PBEsol run on Mg4VO5 (I4/m), (001) surface, 6.4 Å film (remark: not the ground state) finished: surface energy = 1.1 J/m2
BEEF-vdW run on Au2Cu2Sn3Bi (P3m1), (11-20) surface plane, t_film = 10.7 Å (remark: doubtful: it includes the strain energy of another functional's geometry) finished: surface energy = 0.6 J/m2
PBEsol run on perovskite SrHfS3 (Pnma), (100) surface, 7.0 Å film finished: surface energy = 0.6 J/m2
r²SCAN run on Ag5Sn (Cmmm), (010) surface plane, t_film = 6.0 Å finished: surface energy = 1.1 J/m2
r²SCAN run on MgPd7Sb2As2 (C2/m), (001) surface, 15.0 Å film finished: surface energy = 1.2 J/m2
LDA run on LaRhSi (P213), (001) surface, 12.7 Å film (remark: doubtful: it includes the strain energy of another functional's geometry) finished: surface energy = 1.6 J/m2
N12 run on Na4InBr5 (I4/m), (100) surface plane, t_film = 14.4 Å (remark: doubtful: it includes the strain energy of another functional's geometry) finished: surface energy = 0.1 J/m2
HISS run on CoAl6Ge2 (P-62m), (10-10) surface plane, t_film = 5.7 Å (remark: doubtful: it includes the strain energy of another functional's geometry) finished: surface energy = 0.9 J/m2
HSE06 run on FrAt (francium astatide) (Pm-3m), (110) surface plane, t_film = 13.2 Å finished: surface energy = 0.1 J/m2
PBEsol run on alpha-iron disilicide, (001) surface plane, t_film = 15.3 Å finished: surface energy = 2.3 J/m2
HISS run on Ca3MnGa3Ge2 (P-62m), (10-10) surface, 12.0 Å film (remark: doubtful: it includes the strain energy of another functional's geometry) finished: surface energy = 1.0 J/m2
MACE-MPA-0 (machine-learned potential) run on Co2AgCu (I4/mmm), (100) surface plane, t_film = 5.3 Å finished: surface energy = 1.4 J/m2
PET-OMAD-S (machine-learned potential) run on Tl2ZrSe3 (P21/m), (010) surface plane, t_film = 6.0 Å finished: surface energy = 0.4 J/m2
PBEsol run on V8Ir (I4/mmm), (100) surface, 8.9 Å film finished: surface energy = 3.3 J/m2
r²SCAN run on TaV5C4 (C2/m), (100) surface plane, t_film = 6.1 Å finished: surface energy = 2.5 J/m2
r²SCAN run on Sc2Zr2O7 (C2/m), (010) surface plane, t_film = 4.4 Å finished: surface energy = 1.2 J/m2